Computed values

With GGA-PBEsol, we obtain for Nb2WMo4 in Fmm2 (+3.6% uniaxial strain along [010], other dimensions held) a mean density of states in a window of roughly ±0.2 eV centred on E_F of 0.569 states/eV per atom, a strain energy of 22.18 meV atom⁻¹ and a σ_uniaxial (tensile > 0) of 12.27 GPa.
With OFR2, we obtain for orthorhombic Ga4AsTe3 in Cmmm, no. 65 a mean density of states in a window of roughly ±0.2 eV centred on E_F of 0.302 states/eV per atom.
Calculations on rhombohedral Cu3Se2 in R32, no. 155 (pressurized to 8 GPa) with r²SCAN yield a mean density of states in a window of roughly ±0.2 eV centred on E_F of 0.784 states/eV per atom.
With r²SCAN, we obtain for ψ-Au3In2 a mean density of states in a window of roughly ±0.2 eV centred on E_F of 0.257 states/eV per atom.
Calculations on rhombohedral PtAg in R-3m, no. 166 ((0001) plane strained biaxially by +0.5%) with r²SCAN yield a mean density of states in a window of roughly ±0.2 eV centred on E_F of 0.639 states/eV per atom, a Fermi-surface average of v_F of 5.651 10⁵ m/s, a strain energy of 0.745 meV atom⁻¹ and a mean in-plane normal stress in the tension-positive convention of 1.522 GPa.
With LDA, we obtain for tetragonal YSc2AlC in P4/mmm, no. 123 a mean density of states in a window of roughly ±0.2 eV centred on E_F of 0.321 states/eV per atom.
With r²SCAN, we obtain for Ni2CuAl in Pmmn a mean density of states in a window of roughly ±0.2 eV centred on E_F of 0.411 states/eV per atom.
Calculations on rhombohedral TaNb4As5 in R-3m, no. 166 (pressurized to 6 GPa) with rev-vdW-DF2 yield a mean density of states in a window of roughly ±0.2 eV centred on E_F of 0.858 states/eV per atom.
Calculations on rock-salt VN in Fm-3m (at 4 GPa) with r²SCAN yield a mean density of states in a window of roughly ±0.2 eV centred on E_F of 0.794 states/eV per atom and a Fermi-surface average of v_F of 4.524 10⁵ m/s.
With r²SCAN, we obtain for orthorhombic Ba2CuO3 in Immm, no. 71 ((001) biaxial strain, ε_∥ = -2.4%, ε_⊥ = 0) a mean density of states in a window of roughly ±0.2 eV centred on E_F of 0.114 states/eV per atom, a strain energy of 14.55 meV atom⁻¹ and a mean in-plane normal stress in the tension-positive convention of -5.672 GPa.
Calculations on UCuP2 in I4/mmm with HSE yield a mean density of states in a window of roughly ±0.2 eV centred on E_F of 0.257 states/eV per atom, a spin polarization near E_F of 36.99 % and a largest on-site spin moment of 1.799 μB.
With LDA, we obtain for trigonal Fe5Pb in P-3m1, no. 164 (treated as non-magnetic) a mean density of states in a window of roughly ±0.2 eV centred on E_F of 1.892 states/eV per atom.
Calculations on VCuO2 in P63/mmc with r2SCAN+SOC yield a mean density of states in a window of roughly ±0.2 eV centred on E_F of 0.413 states/eV per atom, a largest on-site spin moment of 1.643 μB and a highest atom-resolved orbital moment m_L in absolute value of 0.022 μB.
Calculations on hexagonal TiS in P-6m2, no. 187 ((11-20) plane strained biaxially by +1.6%) with MVS yield a mean density of states in a window of roughly ±0.2 eV centred on E_F of 0.153 states/eV per atom and a Fermi-surface average of v_F of 2.341 10⁵ m/s.
With HSE, we obtain for Hf2CSe MAX phase ((0001) biaxial strain, ε_∥ = +2.4%, ε_⊥ = 0) a mean density of states in a window of roughly ±0.2 eV centred on E_F of 0.137 states/eV per atom.
Calculations on trigonal MnTaNb in P3m1, no. 156 with MS1 yield a mean density of states in a window of roughly ±0.2 eV centred on E_F of 0.699 states/eV per atom and a Fermi-surface average of v_F of 4.638 10⁵ m/s.
Calculations on orthorhombic Fe2CoAl2Ga2 in Fmmm, no. 69 ((001) plane strained biaxially by -4.5%) with AM05 yield a mean density of states in a window of roughly ±0.2 eV centred on E_F of 0.508 states/eV per atom.
Calculations on tetragonal LuAsSb in P4/nmm, no. 129 (keeping the CeAsSb lattice) with HSE12s+SOC (remark: doubtful) yield a mean density of states in a window of roughly ±0.2 eV centred on E_F of 0.552 states/eV per atom.
With revTPSS, we obtain for trigonal Ti3CoPt2Si3 in P3m1, no. 156 a mean density of states in a window of roughly ±0.2 eV centred on E_F of 0.567 states/eV per atom.
With GGA-PBEsol, we obtain for rhombohedral IrNiSi4 in R-3m, no. 166 a mean density of states in a window of roughly ±0.2 eV centred on E_F of 0.224 states/eV per atom.
Calculations on tetragonal CsKAl2Pb2 in P4mm, no. 99 with r²SCAN (remark: doubtful: the k-mesh, or the interpolation on it, may be too coarse) yield a mean density of states in a window of roughly ±0.2 eV centred on E_F of 0.156 states/eV per atom.
With LDA, we obtain for cubic NbCoCu4 in F-43m, no. 216 (remark: doubtful: the average over energy may be far from the value at the Fermi level itself, and can even change the other way) a mean density of states in a window of roughly ±0.2 eV centred on E_F of 0.404 states/eV per atom.
With r²SCAN, we obtain for orthorhombic ZrCoNiZn in F222, no. 22 ((110) plane strained biaxially by +1.5%) a mean density of states in a window of roughly ±0.2 eV centred on E_F of 0.549 states/eV per atom, a Fermi-surface average of v_F of 3.659 10⁵ m/s, a strain energy of 4.638 meV atom⁻¹ and a mean in-plane normal stress in the tension-positive convention of 3.899 GPa.
With r²SCAN, we obtain for orthorhombic La4AsPTe2 in Pmm2, no. 25 a mean density of states in a window of roughly ±0.2 eV centred on E_F of 0.363 states/eV per atom.
With r²SCAN, we obtain for LaPt4CuGa2 in C2/m (-0.75% biaxial strain in the (001) plane) a mean density of states in a window of roughly ±0.2 eV centred on E_F of 0.383 states/eV per atom, a strain energy of 1.670 meV atom⁻¹ and a mean in-plane normal stress in the tension-positive convention of -2.015 GPa.
With LDA, we obtain for cubic FeSi in Pm-3m, no. 221 (-1.5% axial strain along [001] at fixed cross-section) a mean density of states in a window of roughly ±0.2 eV centred on E_F of 0.373 states/eV per atom, a strain energy of 3.784 meV atom⁻¹ and a σ_uniaxial (tensile > 0) of -8.002 GPa.
With HSE, we obtain for tetragonal Ti3Co2Cu in P4/mmm, no. 123 ([001], [100] shear strain component = +0.75%) a mean density of states in a window of roughly ±0.2 eV centred on E_F of 0.846 states/eV per atom, a strain energy of 4.661 meV atom⁻¹ and a shear stress of 0.367 GPa.
Calculations on orthorhombic NbTa in Cmmm, no. 65 with vdW-DF-cx yield a mean density of states in a window of roughly ±0.2 eV centred on E_F of 1.444 states/eV per atom and a Fermi-surface average of v_F of 5.278 10⁵ m/s.
Calculations on tetragonal NiBiNO in P4/nmm, no. 129 with N12 yield a mean density of states in a window of roughly ±0.2 eV centred on E_F of 0.245 states/eV per atom.
Calculations on tetragonal ZrRu5Si4 in P4/mmm, no. 123 with optB88-vdW yield a mean density of states in a window of roughly ±0.2 eV centred on E_F of 0.421 states/eV per atom.
With revTPSS, we obtain for orthorhombic MnFe in Cmme, no. 67 a mean density of states in a window of roughly ±0.2 eV centred on E_F of 1.300 states/eV per atom, a Fermi-surface average of v_F of 2.448 10⁵ m/s, a spin polarization near E_F of 53.08 % and a largest on-site spin moment of 2.212 μB.
Calculations on Ti3NbRu2 in P4/mmm with r²SCAN yield a mean density of states in a window of roughly ±0.2 eV centred on E_F of 0.635 states/eV per atom, a Voigt–Reuss–Hill shear modulus of 84.87 GPa, a Young's modulus (Voigt–Reuss–Hill average) of 221.2 GPa, a C11 of 364.0 GPa, a C12 of 117.6 GPa and a C13 of 119.2 GPa.